{"compound": "In2O3", "space_group": "Pbcn, no. 60", "system": "(100) facet, terminated by O over In", "method": "r2SCAN", "outer atoms move out from slab middle (O) [Å]": -0.06}
{"compound": "Ta2O5", "space_group": "C2/m, no. 12", "system": "(311) facet, terminated by a half layer of O over Ta, a half layer of O and O", "method": "r2SCAN", "outer atoms move out from slab middle (O) [Å]": 0.20}
{"compound": "Ba2Zn3As2O2", "space_group": "I4/mmm", "system": "(105) surface, ending in half a plane of O over Zn", "method": "r2SCAN", "outer atoms move out from slab middle (O) [Å]": -0.38}
{"compound": "Sb4(P2Se6)3", "space_group": "P21/c", "system": "(001) surface, ending in Se over Se", "method": "r2SCAN+rVV10", "outer atoms move out from slab middle (Se) [Å]": -0.07}
{"compound": "BaMn2Ge2", "space_group": "I4/mmm, no. 139", "system": "(103) facet, terminated by Mn over Ge", "method": "r2SCAN", "outer atoms move out from slab middle (Mn) [Å]": -0.27}
{"compound": "Y2Ti2O5Te2", "space_group": "I4/mmm, no. 139", "system": "(001) facet, terminated by Te over Y", "method": "r2SCAN+rVV10", "outer atoms move out from slab middle (Te) [Å]": 0.01}
{"compound": "ZnSb2F12", "space_group": "P-1, no. 2", "system": "(011) facet, terminated by F over F and F", "method": "r2SCAN+rVV10", "outer atoms move out from slab middle (F) [Å]": 1.36}
{"compound": "YNiGa2", "space_group": "Cmcm", "system": "(010) surface, ending in Y over 2 Ga", "method": "r2SCAN", "outer atoms move out from slab middle (Y) [Å]": -0.17}
{"compound": "PbSb2O6-type SrSb2O6", "system": "(0001) facet, terminated by a half layer of Sr over 3 O", "method": "r2SCAN", "outer atoms move out from slab middle (Sr) [Å]": -0.47}
{"compound": "PdAuF5", "space_group": "P-1, no. 2", "system": "(01-1) facet, terminated by F over F and PdAuF", "method": "r2SCAN", "outer atoms move out from slab middle (F) [Å]": -0.02}
{"compound": "SrCu(SeO3)2", "space_group": "C2/c, no. 15", "system": "(100) facet, terminated by O over Se", "method": "r2SCAN", "outer atoms move out from slab middle (O) [Å]": -0.18}
{"compound": "Be2Sn2As3P", "space_group": "C2", "system": "(001) surface, ending in half a plane of P over Be", "method": "r2SCAN", "outer atoms move out from slab middle (P) [Å]": 0.00}
{"compound": "Ag2SnSe3", "space_group": "Imm2", "system": "(010) surface, ending in AgSe over SnSe", "method": "r2SCAN+rVV10", "outer atoms move out from slab middle (Ag) [Å]": -0.67, "outer atoms move out from slab middle (Se) [Å]": 0.09}
{"compound": "BiAlIrO6", "space_group": "P-31c, no. 163", "system": "(10-10) facet, terminated by a half layer of Bi2O4 over AlIr", "method": "r2SCAN", "outer atoms move out from slab middle (Bi) [Å]": -0.14}
{"compound": "Heusler ScPd2Sn", "system": "(100) facet, terminated by a half layer of Pd over ScSn", "method": "r2SCAN", "outer atoms move out from slab middle (Pd) [Å]": -0.29}
{"compound": "MgHfRhIr", "space_group": "F-43m, no. 216", "system": "(100) facet, terminated by a half layer of RhIr over MgHf", "method": "r2SCAN", "outer atoms move out from slab middle (Rh) [Å]": -0.26, "outer atoms move out from slab middle (Ir) [Å]": -0.24}
{"compound": "Sr2MoO4", "space_group": "Pbca, no. 61", "system": "(001) facet, terminated by a half layer of O over O, Sr2Mo, O, 2 O and O", "method": "r2SCAN+U", "outer atoms move out from slab middle (O) [Å]": -0.27}
{"compound": "CaPt2Si2", "space_group": "P4/nmm", "system": "(100) surface, ending in CaPt2Si2 over CaPt2Si2", "method": "r2SCAN", "outer atoms move out from slab middle (Ca) [Å]": -0.03, "outer atoms move out from slab middle (Si) [Å]": 0.05}
{"compound": "β-Zr2O(PO4)2", "system": "(001) facet, terminated by O over P", "method": "r2SCAN", "outer atoms move out from slab middle (O) [Å]": 0.02}
{"compound": "VO", "space_group": "Pmmn, no. 59", "system": "(010) facet, terminated by VO over VO", "method": "r2SCAN+U", "outer atoms move out from slab middle (V) [Å]": -0.04, "outer atoms move out from slab middle (O) [Å]": -0.01}
{"compound": "PbTiO3", "space_group": "P2/c", "system": "(110) surface, ending in O over PbTi", "method": "r2SCAN", "outer atoms move out from slab middle (O) [Å]": -1.00}
{"compound": "ZnAlON", "space_group": "Pca21, no. 29", "system": "(120) facet, terminated by Zn0.5O0.5 (out of ZnAlON) over Zn0.5AlO0.5N (out of ZnAlON) and ZnAlON", "method": "r2SCAN", "outer atoms move out from slab middle (O) [Å]": 0.07, "outer atoms move out from slab middle (Zn) [Å]": -0.20}
{"compound": "Co2B", "space_group": "Pnma", "system": "(210) surface, ending in B over Co", "method": "r2SCAN", "outer atoms move out from slab middle (B) [Å]": -0.17}
{"compound": "BaNi9P5", "space_group": "P63/mmc, no. 194", "system": "(0001) facet, terminated by a half layer of Ba over P", "method": "r2SCAN", "outer atoms move out from slab middle (Ba) [Å]": -0.04}
{"compound": "CdPd3O4", "space_group": "Pm-3n, no. 223", "system": "(100) facet, terminated by a half layer of CdPd2 over PdO4", "method": "r2SCAN", "outer atoms move out from slab middle (Cd) [Å]": -0.26, "outer atoms move out from slab middle (Pd) [Å]": -0.73}
{"compound": "ZnCN2", "space_group": "I-42d, no. 122", "system": "(310) facet, terminated by Zn over N, a half layer of C2N4, C, Zn, N and Zn", "method": "r2SCAN", "outer atoms move out from slab middle (Zn) [Å]": -1.09}
{"compound": "rhombohedral CsGeCl3", "space_group": "R3m, no. 160", "system": "(11-20) facet, terminated by Cl over CsGeCl", "method": "r2SCAN+rVV10", "outer atoms move out from slab middle (Cl) [Å]": -0.28}
{"compound": "SrCu4SbP2", "space_group": "P4/mmm", "system": "(001) surface, ending in half a plane of Sr over P", "method": "r2SCAN", "outer atoms move out from slab middle (Sr) [Å]": -0.44}
{"compound": "WMo2Al", "space_group": "Ama2, no. 40", "system": "(100) facet, terminated by a half layer of Mo over WMoAl", "method": "r2SCAN", "outer atoms move out from slab middle (Mo) [Å]": -0.15}
{"compound": "Sc6Al2N", "space_group": "Fm-3m, no. 225", "system": "(110) facet, terminated by a half layer of Sc over Sc2Al2N", "method": "r2SCAN", "outer atoms move out from slab middle (Sc) [Å]": -0.08}
{"compound": "SrSc2Se4", "space_group": "Pnma, no. 62", "system": "(001) facet, terminated by Se over Sr", "method": "r2SCAN+rVV10", "outer atoms move out from slab middle (Se) [Å]": 0.03}
{"compound": "Mg2Rh3Zn", "space_group": "Cmmm, no. 65", "system": "(110) facet, terminated by a half layer of Rh over Mg, Rh and Zn", "method": "r2SCAN", "outer atoms move out from slab middle (Rh) [Å]": -0.33}